We ran HSE06 with spin–orbit coupling on Si0.0625Ge0.9375/Si0.625Ge0.3125Sn0.0625 on Si0.375Ge0.625(001) and found that its conduction band offset (second layer relative to the first layer) is -0.312 eV, its valence band offset (first layer relative to the second layer) is 0.433 eV, its calculated bandgap of the first layer is 0.769 eV and its calculated bandgap of the second layer is 0.890 eV.
When KTaO3(110)/AgAlO2(10-10) is calculated with r2SCAN+rVV10 with HSE06 band edges, the valence band offset (film relative to the substrate) is -2.37 eV and the conduction band offset (film relative to the substrate) is -1.82 eV.
We ran r2SCAN+rVV10 on PtCoO2(0001)/K2Te(111) (remark: this method failed a lab check: work of separation) and found that its work of separation per unit area is 1.63 J/m2.
When the CdSeTe (68.75% Te)/In0.75Al0.25As0.75Sb0.25 heterojunction on CdSe0.6875Te0.3125(110) is calculated with HSE06 with spin–orbit coupling (remark: this method failed a lab check: barrier for electrons), the conduction band offset (second layer relative to the first layer) is -0.546 eV.
We ran r2SCAN+rVV10 with HSE06 band edges on the LaZn(100)/SrGd2O4(001) interface (remark: this method failed a lab check: a barrier's change between two metals on one substrate; 4f levels left out) and found that its Φ_Bn is 0.972 eV and its Φ_Bp is 4.12 eV.
When the InGaN (25% In)/GaN heterojunction on GaN(0001) is calculated with HSE06 with spin–orbit coupling, the conduction band offset (second layer relative to the first layer) is 0.656 eV, the calculated bandgap of the first layer is 2.30 eV and the calculated bandgap of the second layer is 3.22 eV.
When NaI(110)/KNdTe2(10-14) is calculated with r2SCAN+rVV10 with HSE06 band edges (remark: 4f levels left out), the valence band offset (film relative to the substrate) is -1.61 eV and the conduction band offset (film relative to the substrate) is 1.27 eV.
When TiRu(110)/BaSnO3(100) is calculated with r2SCAN+rVV10 (remark: this method failed a lab check: work of separation), the work of separation per unit area is 3.12 J/m2.
We ran r2SCAN+rVV10 with HSE06 band edges on Fm-3m BaTe(100) on R-3m RbLaO2(10-11), fit 2 and found that its valence band offset (film relative to the substrate) is 1.65 eV and its conduction band offset (film relative to the substrate) is -1.06 eV.
When the V(110)–LiTaO3(11−20) interface is calculated with r2SCAN+rVV10 with HSE06 band edges, the Φ_Bn is 1.02 eV.
When SrF2(111)/Sb2Te3(0001) is calculated with r2SCAN+rVV10 with HSE06 band edges, the valence band offset (film relative to the substrate) is -4.35 eV and the conduction band offset (film relative to the substrate) is 4.51 eV.
We ran HSE06 with r2SCAN's spin-orbit shift on a vertical SnS2/SnSe2 heterostructure of monolayers and found that its calculated bandgap of the bottom layer is 1.45 eV and its calculated bandgap of the top layer is 2.46 eV.
We ran r2SCAN+rVV10 with HSE06 band edges on GaAsO4(01-12)/trigonal GeO2(01-11), lattice match 2 and found that its valence band offset (film relative to the substrate) is 2.73 eV and its conduction band offset (film relative to the substrate) is 2.61 eV.
When CdO(100)/ScAlN2(010) [wurtzite (10-10)] is calculated with r2SCAN+rVV10 with HSE06 band edges, the valence band offset (film relative to the substrate) is -0.914 eV and the conduction band offset (film relative to the substrate) is -4.25 eV.
When Fm-3m SrF2(110) on Pbam PbZrO3(100), fit 2 is calculated with r2SCAN+rVV10 with HSE06 band edges, the valence band offset (film relative to the substrate) is -4.04 eV and the conduction band offset (film relative to the substrate) is 1.50 eV.
When MoB2(01-12)/InN(0001)B, lattice match 3 is calculated with r2SCAN+rVV10 (remark: this method failed a lab check: work of separation), the work of separation per unit area is 3.52 J/m2.
We ran r2SCAN with HSE06 band edges on V on top of ZnTe(001) (remark: this method failed a lab check: a barrier's change between two contacts on one III–V crystal; this method failed a lab check: a barrier's change between two nitrides or other such compounds on Si or Ge) and found that its Φ_Bn is 1.31 eV and its Φ_Bp is 0.648 eV.
We ran r2SCAN with hybrid band edges on amorphous Ca0.6Si0.4O1.02N0.25 on 4H-SiC (remark: a learned potential made the glass; this method failed a lab check: barrier for electrons) and found that its electron tunneling barrier is 0.760 eV.
We ran r2SCAN+rVV10 on tetragonal HfO2(001)/rhombohedral Ga2O3(0001) and found that its work of separation per unit area is 1.30 J/m2, its shortest nearest-neighbour distance across the interface is 1.89 angstrom and its potential step due to the interface dipole is 0.122 eV.
We ran r2SCAN+rVV10 on Ni3B(001)/hexagonal GaN(10-10) and found that its shortest nearest-neighbour distance across the interface is 1.44 angstrom and its potential step due to the interface dipole is 1.11 eV.
When Au(100)/CaS(100) is calculated with r2SCAN+rVV10 (remark: this method failed a lab check: work of separation), the work of separation per unit area is 0.945 J/m2.
When Al(111)/ScPO4(110) is calculated with r2SCAN+rVV10, the shortest nearest-neighbour distance across the interface is 1.94 angstrom and the potential step due to the interface dipole is 0.0219 eV.
We ran r2SCAN+rVV10 with HSE06 band edges on P63mc GaN(11-20) on Pmc21 AlInN2(100) [wurtzite (11-20)], fit 3 and found that its valence band offset (film relative to the substrate) is 0.0370 eV and its conduction band offset (film relative to the substrate) is 0.721 eV.
We ran r2SCAN+rVV10 with HSE06 band edges on MgI2(0001)/WS2(0001), lattice match 2 and found that its valence band offset (film relative to the substrate) is -1.28 eV and its conduction band offset (film relative to the substrate) is 1.35 eV.